DFT results

Zr$_{6}$AuIn intermetallic (#200), (110)-oriented surface by r²SCAN => surface formation energy 1.94 J/m²
Pb$_{18}$PdTiO$_{22}$ (lead palladium titanium oxide) (#79), (101)-oriented surface by r2SCAN+rVV10 => surface formation energy 0.59 J/m²
Cu$_{2}$HgSnSe$_{2}$S$_{2}$ (#5), (100)-oriented surface by r²SCAN => surface formation energy 0.30 J/m²
Hg2GeSiP4 (I-4), (121) surface by r²SCAN => surface formation energy 0.71 J/m²
ZrCu$_{6}$Si$_{2}$ (zirconium copper silicide) (#123), (103)-oriented surface by RPBE => surface formation energy 1.24 J/m²
CdBeS$_{2}$ (cadmium beryllium sulfide) (#122), (110)-oriented surface by r²SCAN => surface formation energy 0.54 J/m²
AgZn$_{2}$InPo$_{4}$ (#121), (001)-oriented surface by r²SCAN => surface formation energy 0.26 J/m²
CaGaSn intermetallic (#194), (10-13)-oriented surface by r²SCAN (remark: perhaps lowered by a distortion) => surface formation energy 0.79 J/m²
FeGa intermetallic (#166), (10-11)-oriented surface by r²SCAN => surface formation energy 1.47 J/m²
TcFe4 (Fmmm), (011) surface by r²SCAN => surface formation energy 2.57 J/m²
LiPd2Ag3 (Cmmm), (110) surface by r²SCAN => surface formation energy 1.16 J/m²
V$_{2}$SiC (#194), (10-12)-oriented surface by r²SCAN => surface formation energy 2.45 J/m²